Simulation summary

According to rev-vdW-DF2, tetragonal Hf2MoPd intermetallic (space group P4/mmm) has a DOS within ~0.2 eV of E_F of 0.666 states/eV per atom and an average band velocity magnitude at E_F of 4.087 10⁵ m/s.
At the LDA level, cubic Mo (space group Im-3m) (-0.8% biaxial strain parallel to (110)) shows a DOS within ~0.2 eV of E_F of 0.599 states/eV per atom, an average band velocity magnitude at E_F of 8.285 10⁵ m/s, a strain-induced change in total energy of 3.074 meV atom⁻¹ and an average in-plane stress (σ_xx + σ_yy)/2 (tensile > 0) of -4.124 GPa.
According to r²SCAN, trigonal C1 Nb1 Si1 Ti1 (space group P-3m1) has a DOS within ~0.2 eV of E_F of 0.393 states/eV per atom.
According to PBEsol, RuCuAl4 (space group R-3m) has a DOS within ~0.2 eV of E_F of 0.377 states/eV per atom, a polycrystalline shear modulus in the Voigt-Reuss-Hill approximation of 47.23 GPa, an E_Hill of 124.1 GPa, a C11 of 175.8 GPa, a C12 of 79.27 GPa and a C13 of 72.00 GPa.